First-principles data

trigonal WSi3C4 (P3m1, trigonal) by WC -> density of states within about 0.2 eV of the Fermi level 0.281 states/eV per atom
hexagonal Ni2In (P63/mmc, hexagonal) by DFT (LDA) -> density of states within about 0.2 eV of the Fermi level 0.635 states/eV per atom